{"formula": "C", "sg": "Fd-3m", "case": "substitutional nickel dopant, charge -2, spin 1, about C3v symmetry, nucleus: Ni with 4 C at 1.77 to 1.78 Å, part of the defect and with the most spin", "xc": "PBEsol on HSE06 geometries", "remark": "not checked against measurements", "quadrupole coupling eQVzz/h of ⁶¹Ni [MHz]": -72.7}